Calculated properties

[rigid-ion Morse (force field)] ordered Mg0.5Zn0.5O in I41/amd, (001) face, 6.4 Å thick: E_surf = 1.06 J m-2
[HSEsol] Al2 As1 In3 N4 in R3m, (11-20) face, 3.5 Å thick (remark: doubtful: it includes the strain energy of another functional's geometry): E_surf = 0.82 J m-2
[PET-OMat-S (machine-learned potential)] Co1 Te1 Y3 in P21/m, (010) face, 7.8 Å thick: E_surf = 0.83 J m-2
[DFT-PBEsol] Ba1 Gd2 O5 Pd1 in P4/mbm, (101) face, 6.5 Å thick: E_surf = 1.23 J m-2
[DFT-HSE06] Ir3Rh in I4/mmm, (100) surface, 7.6 Å film (remark: doubtful: it includes the strain energy of another functional's geometry): E_surf = 3.33 J m-2
[vdW-DF3-opt1] N5 Sc6 in C2/m, (110) face, 13.6 Å thick (remark: doubtful: it includes the strain energy of another functional's geometry): E_surf = 2.30 J m-2
[DFT-PBEsol] PdAs2O6 in P-31m, (11-20) surface, 9.8 Å film (remark: doubtful: the cells may differ in a second way, such as a distortion that only some of them made, so their differences needn't come from the stated change): E_surf = 0.94 J m-2
[PET-OMat-S (machine-learned potential)] ZrSi2-type hafnium digermanide, (100) face, 5.7 Å thick (remark: doubtful: the cell's symmetry or starting geometry may have kept it from a lower structure): E_surf = 1.56 J m-2
[DFT (LDA)] Cu2 In1 Sn1 in Pmmn, (001) face, 21.3 Å thick (remark: doubtful: it includes the strain energy of another functional's geometry): E_surf = 1.01 J m-2
[DFT-PBEsol] TaCu2Zn3 in P4/mmm, (110) surface, 8.0 Å film: E_surf = 1.81 J m-2
[SevenNet-l3i5 (machine-learned potential)] Cs1 Hg1 Na1 Te2 in I-4m2, (100) face, 11.9 Å thick: E_surf = 0.16 J m-2
[vdW-DF3-opt2] Hf6 Ti2 Zr1 in P6/mmm, (10-10) face, 16.8 Å thick (remark: doubtful: it includes the strain energy of another functional's geometry): E_surf = 2.20 J m-2
[OFR2] Ga3N2P in C2, (100) surface, 15.2 Å film (remark: doubtful: it includes the strain energy of another functional's geometry): E_surf = 0.99 J m-2
[PBEsol+SOC] MnFeAl2 in I-4m2, (100) surface, 3.6 Å film: E_surf = 2.06 J m-2
[EAM (force field)] Ag1 Pt4 in R-3m, (10-11) face, 9.5 Å thick: E_surf = 2.18 J m-2
[MACE-MPA-0 (machine-learned potential)] D019 WIr3 in P63/mmc, (10-10) face, 4.8 Å thick: E_surf = 2.90 J m-2